Relaxed structures from a DFT study of these cases:
- a Ga dangling bond (backed by three N) with added SH near the interface of Al2O3 on Al0.25Ga0.75N(0001)
- a Ga dangling bond (backed by three N) near the interface of Al2O3 on Al0.25Ga0.75N(0001)

They can include metastable forms and reference structures, such as a clean host or a free molecule. Learned potentials proposed many of the starting structures, and made any amorphous part.

A periodic cell (Al71Ga56H4N75O79S, charge +2), relaxed in HSE06:
286
Lattice="11.4785 0 0 -0.4415 11.47 0 -0.3357 -0.4538 23.5157" pbc="T T T"
N 3.487 0.893 0.012
N 5.575 3.179 0.045
N 2.531 3.992 0.111
N 10.953 4.788 0.14
N 7.848 5.493 0.089
N 0.792 10.095 0.071
N 0.351 1.681 0.216
N 8.725 2.397 0.18
N 4.707 6.289 0.221
N 6.914 8.59 0.2
N 6.532 0.163 0.33
N 1.733 7.08 0.288
N 10.04 7.843 0.338
N 3.94 9.332 0.259
N 9.107 10.92 0.339
Al 5.17 1.455 0.734
Ga 2.175 2.179 0.73
Ga 7.353 3.72 0.708
Ga 10.476 3.002 0.776
Ga 4.314 4.465 0.775
Ga 1.227 5.253 0.812
Ga 9.574 6.001 0.826
Ga 6.538 6.761 0.793
Ga 2.558 10.626 0.76
Ga 10.948 11.339 0.819
Al 8.278 0.716 0.899
Al 3.483 7.575 0.856
Ga 0.354 8.353 0.859
Ga 8.662 9.091 0.908
Al 5.659 9.836 0.87
N 5.167 1.395 2.681
N 2.149 2.17 2.706
N 10.511 2.969 2.727
N 7.394 3.724 2.704
N 4.313 4.488 2.733
N 6.52 6.796 2.749
N 3.396 7.561 2.743
N 2.547 10.671 2.723
N 8.237 0.682 2.779
N 1.24 5.301 2.765
N 9.61 6.013 2.78
N 0.391 8.307 2.801
N 8.721 9.09 2.828
N 5.655 9.892 2.759
N 10.942 11.371 2.764
Al 6.498 0.183 3.345
Al 3.438 0.931 3.336
Ga 5.634 3.193 3.325
Ga 2.547 3.974 3.347
Ga 3.862 9.367 3.346
Ga 0.363 1.697 3.359
Ga 8.731 2.474 3.364
Ga 10.95 4.747 3.385
Ga 7.829 5.502 3.364
Ga 4.749 6.283 3.353
Al 1.68 7.045 3.376
Ga 10.067 7.807 3.383
Ga 6.948 8.577 3.407
Ga 0.807 10.115 3.396
Ga 9.159 10.888 3.4
N 6.522 0.179 5.258
N 3.404 0.897 5.259
N 0.313 1.722 5.324
N 8.782 2.475 5.336
N 5.646 3.215 5.29
N 2.546 3.976 5.303
N 7.81 5.541 5.324
N 4.794 6.314 5.316
N 1.667 7.037 5.279
N 10.036 7.838 5.339
N 3.838 9.387 5.303
N 0.827 10.127 5.347
N 10.929 4.706 5.351
N 6.987 8.56 5.365
N 9.171 10.84 5.364
Ga 8.287 0.681 5.925
Ga 5.17 1.433 5.892
Ga 2.099 2.194 5.938
Al 10.508 2.959 5.946
Ga 7.414 3.735 5.919
Ga 4.32 4.509 5.886
Ga 1.227 5.255 5.94
Ga 9.606 6.027 5.912
Al 6.529 6.804 5.908
Ga 3.431 7.581 5.91
Ga 0.349 8.328 5.928
Al 8.735 9.08 5.924
Ga 5.629 9.862 5.902
Al 2.552 10.631 5.919
Ga -0.083 -0.081 5.951
N 4.276 4.498 7.835
N 6.535 6.807 7.805
N 8.756 9.092 7.831
N 2.571 10.608 7.829
N -0.047 -0.051 7.921
N 8.289 0.705 7.925
N 5.156 1.451 7.857
N 2.063 2.23 7.925
N 10.503 2.908 7.874
N 7.441 3.702 7.891
N 1.261 5.231 7.923
N 9.621 6.014 7.86
N 3.44 7.622 7.873
N 0.353 8.318 7.886
N 5.584 9.87 7.862
Al 8.758 2.465 8.445
Ga 5.624 3.242 8.431
Ga 4.761 6.297 8.412
Ga 6.962 8.615 8.426
Ga 6.478 0.183 8.454
Ga 3.391 0.922 8.498
Al 0.342 1.689 8.53
Al 2.578 3.974 8.468
Ga 10.922 4.734 8.481
Ga 7.849 5.532 8.458
Ga 1.686 7.057 8.492
Ga 10.069 7.787 8.492
Al 3.855 9.375 8.461
Ga 0.817 10.092 8.527
Ga 9.221 10.866 8.46
N 4.777 6.276 10.344
N 8.784 2.466 10.393
N 5.602 3.272 10.384
N 2.659 3.986 10.383
N 7.823 5.542 10.42
N 10.072 7.757 10.448
N 6.941 8.706 10.371
N 3.855 9.418 10.372
N 9.233 10.873 10.448
N 6.454 0.204 10.456
N 3.37 0.89 10.483
N 0.317 1.681 10.493
N 10.89 4.719 10.453
N 1.703 7.041 10.472
N 0.854 10.047 10.505
Ga 8.286 0.658 10.779
Ga 7.386 3.741 10.902
Ga 1.249 5.217 10.871
Ga 5.107 1.523 11.004
Al 10.509 2.963 11.004
Al 4.378 4.565 10.995
Ga 6.509 6.87 10.953
Ga 3.499 7.595 10.96
Ga 8.757 9.079 10.984
Al 5.583 9.894 10.97
Ga 2.098 2.243 11.054
Ga 0.349 8.256 11.136
Al 2.552 10.603 11.107
Ga -0.034 -0.178 11.179
Ga 9.553 6.013 11.171
O 1.208 5.035 12.706
O 6.62 7.364 12.718
O 5.367 9.976 12.74
O 10.479 3.1 12.816
O 7.342 3.375 12.757
O 4.721 4.729 12.783
O 3.906 7.502 12.764
O 9.074 8.953 12.813
O 4.803 1.963 12.87
O 2.576 10.786 12.921
O 1.935 2.459 12.978
O 9.005 6.086 13.021
O 0.243 7.884 13.044
O -0.277 10.733 12.999
S 7.974 0.134 13.213
H 6.886 0.936 13.189
Al 8.863 3.046 13.633
Al 0.591 3.612 13.648
Al 8.173 7.64 13.563
Al 5.696 3.36 13.654
Al 5.35 8.286 13.7
Al 4.002 6.061 13.788
Al 0.858 6.393 13.786
Al 4.119 10.691 13.855
O 8.979 1.203 14.002
Al 3.349 2.115 13.998
Al 10.578 9.157 13.953
Al 1.126 11.136 14.191
O -0.346 5.372 14.588
O 2.431 6.17 14.652
Al 9.36 5.73 14.832
O 6.962 8.584 14.751
O 5.341 0.392 14.927
O 4.245 3.419 14.899
O 5.131 6.776 14.897
O 4.253 9.272 14.865
O 2.984 0.696 15.04
O 0.464 0.829 15.006
O 9.592 7.62 14.979
O 6.817 2.763 15.101
O 9.043 3.952 15.057
O 0.698 9.644 15.131
O 9.431 10.215 15.093
Al 10.271 0.423 15.153
O 0.88 3.378 15.376
O 7.518 5.838 15.544
Al 6.722 1.08 15.657
Al 7.959 9.602 15.845
Al 6.511 7.243 16.012
Al 7.523 4.128 16.205
Al -0.098 4.747 16.323
O 7.681 -0.316 16.35
Al 2.351 6.348 16.425
Al 4.249 0.722 16.478
O 10.154 1.446 16.526
Al 0.532 1.946 16.497
Al 4.31 3.83 16.642
Al 4.007 8.992 16.56
O 2.488 8.097 16.706
O 9.746 5.707 16.788
Al 0.961 9.101 16.792
O 0.736 6.154 16.867
Al 9.621 7.491 16.926
O 7.964 8.219 16.962
O 5.953 1.274 17.218
O 3.699 2.285 17.246
O 5.93 4.35 17.221
O 5.297 7.926 17.224
O 3.257 5.115 17.294
O 10.768 8.798 17.308
O 3.861 10.599 17.317
O -0.188 3.399 17.527
O 8.5 3.715 17.67
O 1.351 1.156 17.844
Al 9.62 2.388 17.909
Al 7.125 0.292 18.012
O 1.532 9.766 18.385
O 8.501 1.1 18.608
Al 9.086 5.251 18.566
O 9.697 7.103 18.846
Al 3.424 2.282 19.019
Al 5.05 7.564 18.958
Al 10.249 9.2 19.002
Al 1.479 -0.097 19.065
Al 5.922 4.554 19.056
O 5.868 10.651 19.087
O 2.126 3.552 19.239
O 8.639 10.017 19.183
Al 4.033 10.529 19.23
O -0.67 10.895 19.236
Al 0.278 3.357 19.327
Al 2.91 5.222 19.258
O 4.65 5.89 19.287
O 3.713 8.692 19.27
O 3.36 0.516 19.432
O 10.56 2.045 19.428
O 1.666 6.544 19.364
O 10.654 4.839 19.452
Al 1.913 8.345 19.548
Al 9.83 0.393 19.581
O 4.889 3.188 19.581
O 7.542 5.121 19.581
Al -0.204 6.558 19.698
Al 7.09 9.57 19.738
O 6.48 7.983 19.816
O 0.086 8.395 19.962
O 1.567 -0.347 21.015
O 0.529 3.523 21.21
O 3.049 5.03 21.172
O 3.945 10.518 21.174
O 9.274 0.525 21.295
O 6.724 1.975 21.25
O 3.402 2.195 21.355
O 2.019 8.58 21.357
Al 5.267 2.862 21.491
O 8.934 3.759 21.488
O 5.802 4.688 21.456
Al 7.595 5.048 21.541
O 10.779 6.259 21.453
O 7.219 9.662 21.501
Al 3.152 0.36 21.558
O 8.005 6.841 21.621
O 4.803 7.55 21.604
O 9.999 9.191 21.62
Al 0.453 9.526 21.637
Al 2.227 3.551 21.743
Al 8.334 2.035 21.807
Al 10.586 4.449 21.753
Al 6.608 7.98 21.777
Al 4.463 5.806 21.875
Al 3.646 8.91 21.909
Al 9.617 7.452 22.028
Al 8.727 10.39 22.037
H 0.005 1.205 22.713
H 6.233 -0.308 22.822
H 1.369 6.654 22.785

A periodic cell (Al71Ga56H4N75O79S, charge +1, net moment 1 μB), relaxed in HSE06:
286
Lattice="11.4785 0 0 -0.4415 11.47 0 -0.3357 -0.4538 23.5157" pbc="T T T"
N 3.492 0.895 0.022
N 5.576 3.188 0.049
N 2.529 4.006 0.125
N 10.948 4.801 0.132
N 7.842 5.503 0.077
N 0.8 10.098 0.073
N 0.355 1.689 0.211
N 8.722 2.406 0.161
N 4.71 6.299 0.215
N 6.92 8.602 0.192
N 6.534 0.17 0.329
N 1.732 7.087 0.289
N 10.039 7.852 0.333
N 3.947 9.335 0.263
N 9.115 10.93 0.336
Al 5.173 1.467 0.734
Ga 2.181 2.186 0.727
Ga 7.346 3.726 0.692
Ga 10.473 3.01 0.76
Ga 4.319 4.47 0.771
Ga 1.221 5.26 0.813
Ga 9.568 6.008 0.816
Ga 6.538 6.772 0.785
Ga 2.565 10.632 0.762
Ga 10.955 11.347 0.816
Al 8.281 0.725 0.888
Al 3.483 7.579 0.853
Ga 0.353 8.357 0.858
Ga 8.665 9.101 0.903
Al 5.664 9.842 0.869
N 5.163 1.397 2.679
N 2.145 2.172 2.704
N 10.507 2.972 2.715
N 7.391 3.728 2.694
N 4.307 4.492 2.732
N 6.515 6.8 2.743
N 3.389 7.561 2.74
N 2.543 10.671 2.724
N 8.235 0.685 2.769
N 1.232 5.303 2.767
N 9.604 6.016 2.773
N 0.385 8.308 2.8
N 8.718 9.092 2.823
N 5.652 9.892 2.756
N 10.94 11.373 2.76
Al 6.494 0.185 3.338
Al 3.433 0.933 3.334
Ga 5.631 3.197 3.319
Ga 2.541 3.976 3.345
Ga 4.744 6.284 3.35
Ga 3.857 9.367 3.343
Ga 0.358 1.701 3.355
Ga 8.727 2.478 3.355
Ga 10.942 4.748 3.383
Ga 7.824 5.503 3.358
Al 1.673 7.045 3.376
Ga 10.061 7.808 3.384
Ga 6.946 8.578 3.404
Ga 0.802 10.116 3.396
Ga 9.155 10.891 3.394
N 6.51 0.177 5.243
N 3.391 0.894 5.254
N 0.302 1.72 5.318
N 8.773 2.473 5.321
N 5.637 3.214 5.282
N 2.534 3.972 5.302
N 10.917 4.702 5.348
N 7.803 5.538 5.318
N 4.783 6.31 5.311
N 1.653 7.031 5.278
N 10.026 7.834 5.341
N 3.825 9.382 5.297
N 0.815 10.123 5.345
N 6.979 8.556 5.36
N 9.163 10.835 5.355
Ga 8.275 0.678 5.915
Ga 5.16 1.43 5.886
Ga 2.086 2.189 5.942
Al 10.495 2.953 5.947
Ga 7.406 3.729 5.916
Ga 4.309 4.503 5.886
Ga 1.214 5.249 5.946
Ga 9.595 6.021 5.917
Al 6.518 6.797 5.901
Ga 3.418 7.576 5.907
Ga 0.339 8.324 5.931
Al 8.724 9.079 5.926
Ga 5.616 9.861 5.893
Al 2.54 10.629 5.917
Ga 11.384 -0.083 5.952
N 5.14 1.444 7.839
N 4.259 4.486 7.832
N 6.519 6.792 7.794
N 8.739 9.086 7.836
N 5.562 9.861 7.843
N 2.552 10.602 7.822
N -0.062 -0.056 7.916
N 8.271 0.697 7.889
N 2.046 2.221 7.927
N 10.487 2.896 7.87
N 7.431 3.692 7.881
N 1.24 5.218 7.93
N 9.609 6.004 7.868
N 3.418 7.61 7.864
N 0.339 8.31 7.889
Ga 5.614 3.227 8.431
Ga 4.741 6.287 8.406
Ga 6.93 8.604 8.405
Ga 6.468 0.178 8.452
Ga 3.382 0.915 8.503
Al 0.323 1.681 8.543
Al 8.739 2.442 8.454
Al 2.562 3.961 8.475
Ga 10.9 4.711 8.499
Ga 7.83 5.518 8.461
Ga 1.668 7.044 8.501
Ga 10.056 7.779 8.489
Al 3.834 9.365 8.453
Ga 0.8 10.089 8.53
Ga 9.196 10.881 8.461
N 4.751 6.266 10.331
N 6.419 0.186 10.411
N 8.766 2.44 10.37
N 5.596 3.259 10.374
N 2.641 3.969 10.39
N 7.803 5.532 10.418
N 6.902 8.682 10.351
N 3.823 9.395 10.35
N 9.215 10.867 10.43
N 3.356 0.88 10.479
N 0.293 1.667 10.507
N 10.861 4.69 10.477
N 1.672 7.02 10.482
N 10.05 7.755 10.465
N 0.835 10.037 10.505
Ga 8.249 0.655 10.923
Ga 7.389 3.713 10.91
Ga 1.225 5.189 10.886
Ga 8.713 9.075 10.86
Ga 5.107 1.505 11.02
Al 10.46 2.926 11.049
Al 4.372 4.549 10.983
Ga 6.479 6.849 10.953
Ga 3.476 7.581 10.967
Al 5.551 9.892 10.964
Ga 2.079 2.22 11.066
Ga 0.337 8.255 11.148
Al 2.541 10.591 11.108
Ga -0.059 -0.198 11.195
Ga 9.529 5.996 11.167
O 7.362 3.397 12.743
O 4.744 4.748 12.748
O 1.168 4.989 12.72
O 6.572 7.353 12.718
O 5.23 9.874 12.703
O 4.746 2.012 12.843
O 3.847 7.448 12.774
O 8.972 9.01 12.818
O 10.413 3.004 12.87
O 2.558 10.779 12.908
O 1.886 2.423 12.993
O 9.026 6.163 13.012
O -0.258 10.694 13.016
S 7.832 0.05 13.051
O 0.23 7.874 13.063
H 8.522 9.874 13.06
Al 5.706 3.373 13.617
Al 8.092 7.588 13.605
Al 0.534 3.558 13.668
Al 5.27 8.283 13.693
Al 8.78 2.935 13.768
Al 3.997 6.012 13.804
Al 0.866 6.368 13.786
Al 4.118 10.74 13.859
Al 3.339 2.153 13.989
Al 10.697 9.157 14.081
Al 1.149 11.165 14.193
O -0.342 5.383 14.608
O 8.835 1.395 14.695
O 2.422 6.158 14.665
O 6.97 8.577 14.749
O 4.182 3.517 14.85
Al 9.379 5.755 14.825
O 5.486 0.401 14.861
O 5.106 6.783 14.909
O 4.23 9.302 14.879
O 3.085 0.674 14.985
O 9.632 7.657 14.982
O 0.476 0.799 15.092
O 6.75 2.91 15.051
O 9.05 4.019 15.066
O 0.754 9.639 15.146
O 9.494 10.198 15.109
Al 10.231 0.445 15.317
Al 7.041 1.073 15.384
O 0.851 3.358 15.403
O 7.539 5.902 15.484
Al 8.014 9.556 15.849
Al 6.501 7.254 16.015
Al 7.522 4.165 16.173
Al -0.101 4.753 16.336
Al 4.519 0.762 16.385
Al 2.367 6.352 16.437
O 7.301 11.045 16.381
Al 0.584 1.945 16.587
Al 4.365 3.862 16.596
Al 4.03 9.041 16.578
O 2.52 8.106 16.742
O 10.366 1.26 16.842
O 9.751 5.728 16.809
Al 1.002 9.11 16.812
O 0.749 6.155 16.884
O 6.171 1.355 17.013
Al 9.651 7.498 16.958
O 7.988 8.185 16.974
O 3.819 2.271 17.143
O 5.953 4.436 17.211
O 5.314 7.956 17.226
O 3.283 5.114 17.291
O 10.807 8.81 17.319
O 3.954 10.669 17.315
O -0.19 3.424 17.556
O 8.514 3.724 17.654
Al 7.179 0.316 17.918
O 1.534 1.342 18.026
Al 9.628 2.401 17.961
O 1.571 9.816 18.381
O 8.498 1.127 18.648
Al 9.088 5.256 18.567
Al 3.267 2.247 18.829
O 9.729 7.128 18.865
Al 5.897 4.56 19.049
Al 5.074 7.598 18.957
Al 10.292 9.241 19.007
Al 1.536 -0.072 19.128
O 5.916 10.728 19.075
O 2.109 3.608 19.224
O 8.689 10.04 19.21
Al 4.098 10.583 19.233
O -0.621 10.947 19.215
Al 2.938 5.229 19.259
O 4.659 5.932 19.295
O 3.748 8.745 19.265
Al 0.282 3.387 19.351
O 1.695 6.574 19.366
O 3.412 0.535 19.485
O 10.558 2.09 19.495
O 4.79 3.213 19.523
O 10.651 4.863 19.484
Al 1.954 8.374 19.546
Al 9.852 0.417 19.574
O 7.534 5.128 19.572
Al -0.177 6.584 19.702
Al 7.115 9.63 19.733
O 6.499 8.039 19.81
O 0.125 8.434 19.965
O 1.598 -0.339 21.034
O 6.712 2.019 21.225
O 0.546 3.554 21.227
O 3.052 5.049 21.18
O 3.994 10.536 21.199
O 9.286 0.54 21.296
O 3.408 2.216 21.428
Al 5.225 2.87 21.424
O 5.792 4.691 21.426
O 2.053 8.597 21.358
O 8.933 3.779 21.484
Al 7.588 5.054 21.523
O 10.806 6.292 21.461
O 7.236 9.689 21.502
Al 3.193 0.385 21.56
O 8.012 6.851 21.609
O 4.824 7.566 21.599
O 10.02 9.206 21.621
Al 0.48 9.528 21.644
Al 10.588 4.474 21.738
Al 8.326 2.05 21.781
Al 2.241 3.568 21.758
Al 6.624 8.005 21.76
Al 4.471 5.822 21.866
Al 3.674 8.93 21.915
Al 9.623 7.467 22.021
Al 8.747 10.407 22.032
H 0.009 1.212 22.707
H 6.227 -0.305 22.821
H 1.365 6.655 22.786

A periodic cell (Al71Ga56H4N75O79S), relaxed in HSE06:
286
Lattice="11.4785 0 0 -0.4415 11.47 0 -0.3357 -0.4538 23.5157" pbc="T T T"
N 3.492 0.888 0.02
N 5.574 3.181 0.048
N 2.527 4.001 0.122
N 10.945 4.796 0.121
N 7.838 5.497 0.072
N 0.799 10.09 0.065
N 0.354 1.684 0.202
N 8.72 2.4 0.154
N 4.708 6.292 0.208
N 6.918 8.596 0.187
N 6.532 0.165 0.322
N 1.73 7.081 0.282
N 10.036 7.846 0.326
N 3.945 9.328 0.258
N 9.113 10.923 0.327
Al 5.172 1.461 0.73
Ga 2.18 2.18 0.72
Ga 7.345 3.72 0.685
Ga 10.471 3.007 0.751
Ga 4.317 4.465 0.767
Ga 1.217 5.254 0.805
Ga 9.565 6.002 0.808
Ga 6.535 6.766 0.779
Al 3.481 7.573 0.847
Ga 0.35 8.351 0.85
Ga 2.563 10.625 0.755
Ga 10.953 11.341 0.805
Al 8.28 0.72 0.878
Ga 8.663 9.095 0.895
Al 5.661 9.837 0.862
N 5.16 1.393 2.674
N 2.142 2.169 2.697
N 10.504 2.969 2.705
N 7.388 3.725 2.688
N 4.304 4.49 2.727
N 6.512 6.796 2.735
N 3.387 7.557 2.733
N 5.65 9.889 2.747
N 2.54 10.667 2.716
N 10.939 11.37 2.749
N 8.232 0.681 2.758
N 1.228 5.3 2.758
N 9.601 6.011 2.763
N 0.383 8.304 2.791
N 8.715 9.089 2.813
Al 6.491 0.182 3.333
Al 3.429 0.929 3.328
Ga 0.355 1.698 3.348
Ga 8.724 2.475 3.349
Ga 5.628 3.195 3.314
Ga 2.538 3.974 3.341
Ga 4.742 6.282 3.349
Ga 3.855 9.363 3.338
Ga 10.938 4.745 3.378
Ga 7.821 5.501 3.354
Al 1.67 7.041 3.371
Ga 10.058 7.803 3.377
Ga 6.943 8.575 3.397
Ga 0.799 10.113 3.39
Ga 9.153 10.888 3.386
N 6.506 0.175 5.235
N 3.386 0.893 5.245
N 0.299 1.721 5.307
N 8.769 2.473 5.312
N 5.632 3.215 5.273
N 2.53 3.973 5.295
N 10.913 4.701 5.339
N 7.798 5.539 5.31
N 4.782 6.31 5.307
N 1.65 7.029 5.271
N 10.023 7.831 5.328
N 6.976 8.554 5.346
N 3.822 9.38 5.288
N 0.812 10.121 5.335
N 9.16 10.834 5.342
Ga 11.382 -0.083 5.946
Ga 8.272 0.676 5.913
Ga 5.155 1.431 5.879
Ga 2.082 2.19 5.939
Al 10.49 2.954 5.942
Ga 7.401 3.73 5.913
Ga 4.306 4.504 5.886
Ga 1.208 5.248 5.947
Ga 9.591 6.021 5.918
Al 6.517 6.8 5.905
Ga 3.414 7.575 5.907
Ga 0.334 8.322 5.929
Al 8.721 9.076 5.916
Ga 5.616 9.857 5.891
Al 2.537 10.627 5.913
N 5.129 1.452 7.826
N 4.254 4.492 7.829
N 6.518 6.801 7.795
N 8.737 9.085 7.811
N 5.563 9.858 7.834
N 2.551 10.602 7.813
N -0.061 -0.053 7.902
N 8.265 0.696 7.88
N 2.04 2.225 7.919
N 10.481 2.899 7.858
N 7.424 3.695 7.871
N 1.233 5.217 7.925
N 9.603 6.004 7.862
N 3.413 7.611 7.858
N 0.333 8.309 7.879
Ga 6.453 0.179 8.441
Al 8.734 2.444 8.447
Ga 5.611 3.232 8.431
Ga 4.741 6.294 8.409
Ga 6.944 8.616 8.428
Ga 3.374 0.916 8.498
Al 0.315 1.685 8.538
Al 2.557 3.965 8.477
Ga 10.89 4.713 8.507
Ga 7.826 5.52 8.467
Ga 1.661 7.045 8.502
Ga 10.043 7.786 8.5
Al 3.836 9.367 8.453
Ga 0.797 10.086 8.526
Ga 9.197 10.867 8.455
N 4.751 6.274 10.331
N 3.825 9.398 10.344
N 6.39 0.199 10.383
N 8.757 2.444 10.353
N 5.592 3.268 10.371
N 2.638 3.974 10.392
N 7.793 5.532 10.42
N 10.041 7.756 10.445
N 6.919 8.703 10.363
N 9.226 10.873 10.397
N 3.342 0.883 10.47
N 0.287 1.679 10.495
N 10.85 4.688 10.483
N 1.671 7.015 10.474
N 0.834 10.033 10.493
Ga 8.23 0.643 10.867
Ga 7.39 3.712 10.925
Ga 1.214 5.19 10.893
Ga 5.093 1.512 11.002
Al 4.371 4.558 10.986
Ga 6.483 6.871 10.951
Ga 3.471 7.589 10.966
Ga 8.726 9.114 11.003
Al 5.561 9.906 10.985
Ga 2.07 2.223 11.066
Al 10.442 2.923 11.059
Ga 0.32 8.245 11.142
Al 2.536 10.588 11.106
Ga -0.061 -0.19 11.169
Ga 9.518 6.016 11.179
O 1.147 4.973 12.725
O 6.567 7.384 12.71
O 5.16 9.894 12.703
O 4.743 2.003 12.834
O 7.359 3.356 12.75
O 4.741 4.745 12.752
O 3.839 7.451 12.77
O 9.121 8.899 12.81
S 7.948 -0.081 12.942
O 10.396 2.97 12.885
O 2.523 10.787 12.898
O 1.878 2.413 12.997
O 8.978 6.123 13.016
O 0.254 7.866 13.045
O -0.281 10.738 12.993
H 9.266 -0.159 13.138
Al 8.125 7.656 13.547
Al 5.704 3.363 13.62
Al 0.515 3.541 13.674
Al 5.264 8.309 13.689
Al 8.763 2.886 13.822
Al 3.994 6.023 13.8
Al 0.853 6.366 13.784
Al 4.08 10.764 13.874
Al 3.338 2.138 13.979
Al 10.582 9.163 13.967
Al 1.112 11.146 14.181
O -0.36 5.396 14.617
O 2.415 6.146 14.661
O 6.959 8.574 14.746
O 5.54 0.399 14.843
O 4.169 3.497 14.847
Al 9.341 5.76 14.805
O 8.839 1.454 14.901
O 5.097 6.792 14.904
O 4.209 9.313 14.884
O 3.128 0.64 14.965
O 9.602 7.632 15.007
O 0.475 0.799 15.121
O 6.734 2.917 15.058
O 9.043 4.033 15.07
O 0.732 9.635 15.122
O 9.494 10.208 15.133
Al 10.223 0.442 15.411
Al 7.086 1.07 15.41
O 0.829 3.352 15.411
O 7.518 5.878 15.545
Al 8.012 9.544 15.831
Al 6.5 7.256 16.002
Al 7.519 4.153 16.185
Al -0.131 4.749 16.335
Al 4.556 0.752 16.372
Al 2.359 6.336 16.431
O 7.292 11.012 16.411
Al 0.595 1.939 16.61
Al 4.365 3.845 16.59
Al 4.019 9.032 16.576
O 2.506 8.094 16.74
O 9.748 5.721 16.845
Al 0.985 9.109 16.779
O 0.753 6.119 16.905
Al 9.634 7.496 16.939
O 10.435 1.183 16.963
O 6.184 1.349 17.026
O 7.977 8.19 16.984
O 3.823 2.251 17.136
O 5.943 4.402 17.227
O 5.303 7.946 17.223
O 3.286 5.103 17.288
O 10.807 8.791 17.322
O 3.965 10.665 17.316
O -0.202 3.414 17.563
O 8.515 3.705 17.666
Al 7.183 0.3 17.929
Al 9.631 2.386 17.975
O 1.556 1.351 18.058
O 1.57 9.811 18.363
Al 9.084 5.25 18.566
O 8.491 1.122 18.667
Al 3.251 2.227 18.815
O 9.726 7.139 18.888
Al 5.072 7.587 18.947
Al 5.891 4.544 19.047
Al 10.288 9.218 19.003
Al 1.539 -0.088 19.132
O 5.919 10.716 19.088
O 2.107 3.604 19.225
Al 2.935 5.223 19.248
O 8.694 10.034 19.217
Al 4.105 10.574 19.227
O -0.614 10.926 19.234
O 4.656 5.923 19.3
O 3.749 8.738 19.265
Al 0.279 3.379 19.354
O 1.696 6.569 19.368
O 3.421 0.522 19.495
O 10.554 2.088 19.523
O 4.782 3.199 19.529
O 10.645 4.856 19.502
Al 1.954 8.37 19.529
Al 9.86 0.405 19.568
O 7.528 5.119 19.574
Al -0.176 6.581 19.698
Al 7.119 9.611 19.723
O 6.495 8.023 19.808
O 0.133 8.432 19.967
O 1.605 -0.35 21.036
O 6.709 2.01 21.227
O 0.548 3.547 21.23
O 3.049 5.043 21.179
O 4.002 10.526 21.204
O 9.286 0.53 21.294
O 2.057 8.588 21.35
O 3.405 2.207 21.435
Al 5.219 2.861 21.414
O 5.789 4.681 21.427
O 8.929 3.773 21.482
Al 7.583 5.044 21.516
O 10.814 6.291 21.463
O 7.237 9.674 21.495
Al 3.2 0.376 21.553
O 8.011 6.841 21.608
O 4.824 7.557 21.599
O 10.02 9.195 21.62
Al 0.481 9.516 21.631
Al 10.586 4.471 21.72
Al 8.328 2.04 21.77
Al 2.241 3.561 21.753
Al 6.622 7.994 21.754
Al 4.468 5.814 21.858
Al 3.675 8.921 21.908
Al 9.621 7.459 22.013
Al 8.746 10.396 22.021
H 0.009 1.208 22.698
H 6.221 -0.31 22.813
H 1.364 6.649 22.779
